Calculated properties

formula; symmetry; system; method; remark; result
monoclinic ZrO2; -; Au-on-Zr substitution, net spin 1 μB at charge 0 and 0 μB at charge -1; HISS; "one charge is never the lowest (negative U); the host also self-traps holes; from an extrapolated curve; such barriers missed their lab check, and real ones can be far lower"; classical hole trapping barrier from configuration-coordinate potential energy curves, defect charge -1 before capture 0.01 eV
monoclinic HfO2; P21/c; Sr-on-Hf substitution paired with an O-site vacancy, on the O site with 3 Hf neighbours at a mean 2.08 Å, net spin 0 μB at charge +2 and 1 μB at charge +1, in a metastable form at charge +1; HSE06; "one charge is never the lowest (negative U); the carrier changes its orbital on the way; from an extrapolated curve; such barriers missed their lab check, and real ones can be far lower"; classical electron-capture energy barrier from the crossing of the configuration-coordinate curves, initial charge +2 0.06 eV
β-Ga2O3; -; C-on-O substitution paired with an O-site vacancy, on the O site with 4 Ga neighbours at a mean 2.01 Å and the O site with 3 Ga neighbours at a mean 1.87 Å, net spin 0 μB at charge +2 and 1 μB at charge +1, in a metastable form at charge +1; r2SCAN; "one charge is never the lowest (negative U); one vibration describes it poorly; from an extrapolated curve; such barriers missed their lab check, and real ones can be far lower"; "classical electron-capture energy barrier from the crossing of the configuration-coordinate curves, initial charge +2 0.49 eV; ΔE_b for e⁻ capture (Marcus), initial charge state +2 0.24 eV"
wurtzite GaN; P63mc; Mg-on-Ga substitution paired with a Ga-site vacancy, net spin 0 μB at charge 0 and 1 μB at charge -1, in a metastable form at charge -1; HISS; such barriers missed their lab check, and real ones can be far lower; "classical electron-capture energy barrier from the crossing of the configuration-coordinate curves, initial charge 0 0.13 eV; ΔE_b for e⁻ capture (Marcus), initial charge state 0 0.10 eV; E_b (Marcus), hole capture, q = -1 0.27 eV"
alpha-Al2O3; R-3c; interstitial Mo, net spin 1 μB at charge -1 and 0 μB at charge -2; DD-r2SCAN; "one charge is never the lowest (negative U); such barriers missed their lab check, and real ones can be far lower"; "classical electron-capture energy barrier from the crossing of the configuration-coordinate curves, initial charge -1 0.27 eV; ΔE_b for e⁻ capture (Marcus), initial charge state -1 0.26 eV"
bixbyite In2O3; -; Re-on-In substitution, on the In site with 6 O neighbours at a mean 2.18 Å, net spin 2 μB at charge +2 and 3 μB at charge +1, in a metastable form at charge +2; r2SCAN; "the host also self-traps holes; from an extrapolated curve; such barriers missed their lab check, and real ones can be far lower"; "classical hole trapping barrier from configuration-coordinate potential energy curves, defect charge +1 before capture 0.08 eV; E_b (Marcus), hole capture, q = +1 0.07 eV"
alpha-quartz SiO2; -; F-on-O substitution paired with an O-site vacancy, net spin 1 μB at charge 0 and 0 μB at charge -1, in a metastable form at charge 0; HSE06; "it has rearranged away from the named sites; one vibration describes it poorly; from an extrapolated curve; such barriers missed their lab check, and real ones can be far lower"; classical hole trapping barrier from configuration-coordinate potential energy curves, defect charge -1 before capture 1.04 eV
anatase (TiO2); -; Cr-on-Ti substitution, net spin 2 μB at charge 0 and 3 μB at charge -1; HSE06; "the carrier changes its orbital on the way; such barriers missed their lab check, and real ones can be far lower"; "classical electron-capture energy barrier from the crossing of the configuration-coordinate curves, initial charge 0 0.10 eV; ΔE_b for e⁻ capture (Marcus), initial charge state 0 0.13 eV"
4H-SiC; P63mc; Mg on Si's site next to a vacancy of Si, on the quasi-cubic site of Si and the quasi-cubic site of Si, net spin 1 μB at charge -1 and 2 μB at charge -2, in a metastable form at charge -2; HSE06; "the same atoms are lower as another defect; may be a broken-symmetry spin state; the spin is unsure; the pair isn't bound at some charges; from an extrapolated curve; such barriers missed their lab check, and real ones can be far lower"; classical hole trapping barrier from configuration-coordinate potential energy curves, defect charge -2 before capture 1.02 eV
diamond cubic Si; Fd-3m; substitutional S dopant paired with a substitutional Sb dopant, net spin 0 μB at charge +1 and 1 μB at charge 0; HISS; "it has rearranged away from the named sites; depends on the cell's size; from an extrapolated curve; such barriers missed their lab check, and real ones can be far lower"; classical electron-capture energy barrier from the crossing of the configuration-coordinate curves, initial charge +1 0.01 eV
h-BN; -; B-site vacancy, net spin 1 μB at charge 0 and 2 μB at charge -1; HISS; "may be a broken-symmetry spin state; such barriers missed their lab check, and real ones can be far lower"; "classical hole trapping barrier from configuration-coordinate potential energy curves, defect charge -1 before capture 1.87 eV; E_b (Marcus), hole capture, q = -1 1.73 eV"
HfZrO4; Pc; La-on-Zr substitution paired with an O-site vacancy, on the O site with 1 Hf + 2 Zr neighbours at a mean 2.11 Å, net spin 1 μB at charge -2 and 0 μB at charge -3; HSE06; "one charge is never the lowest (negative U); such barriers missed their lab check, and real ones can be far lower"; "classical electron-capture energy barrier from the crossing of the configuration-coordinate curves, initial charge -2 0.03 eV; ΔE_b for e⁻ capture (Marcus), initial charge state -2 0.04 eV"